Simulation summary

According to DFT-PBEsol, the band of the O-H stretch of weakly hydrogen-bonded OH bonded to Hf and Si (one mode per cell) at the reacting site after the step O-HfCl3* + H2S → O-HfCl2(SH)* + HCl (earlier: HfCl4 binds at O-H and loses Cl as HCl) on α-cristobalite SiO2(101) with a single-silanol density of 4.9 nm⁻² (1.6 nm² supercell) (remark: such values missed their lab check in r2SCAN+rVV10; the product may have lower forms) has a harmonic vibrational wavenumber ν̃ of 3358 1/cm.

According to rev-vdW-DF2, the band of the antisymmetric Mo-O stretch of O bonded to Mo (one mode per cell) at the reacting site after the step Si-H* + MoO2Cl2 → Si-MoO2Cl* + HCl on hydrogen-terminated silicon (100)-(2×1) with one hydrogen atom at each end of every dimer (1.2 nm² supercell) (remark: the product may have lower forms) has a harmonic vibrational wavenumber ν̃ of 939 1/cm.